{"formula": "In3AlAs4", "sg": "P-43m", "case": "Pb on In's site, an ordered alloy", "xc": "HSE06 + a hydrogenic model with r2SCAN's band mass", "remark": "spin-orbit coupling matters here, and is left out; this method missed its lab check", "transition level above valence band (+1/0) [eV]": 1.04, "transition level below conduction band (+1/0) [eV]": 0.00}
{"formula": "luzonite Ga3AlAs4", "sg": "P-43m", "case": "interstitial Si, an ordered alloy", "xc": "DFT-HSE06", "remark": "a charge may not be stable; a lower state may be missing; the guest may have taken a host atom's site; this method missed its lab check", "transition level above valence band (+4/+2) [eV]": 0.12, "transition level below conduction band (+4/+2) [eV]": 1.56}
{"formula": "WO3", "sg": "P21/c", "case": "Cd on W's site", "xc": "DFT-HSE06", "remark": "the host's gap is unsure", "transition level above valence band (0/-4) [eV]": 1.70, "transition level below conduction band (0/-4) [eV]": 1.47}
{"formula": "trigonal Te", "case": "interstitial silver (Ag(i))", "xc": "DD-RSH-CAM + a hydrogenic model with r2SCAN's band mass", "remark": "an unsure finite-size correction; a lower state may be missing; spin-orbit coupling matters here, and is left out; less sure for a partly filled d or f shell; this method missed its lab check", "transition level above valence band (+1/0) [eV]": 0.41, "transition level below conduction band (+1/0) [eV]": 0.00}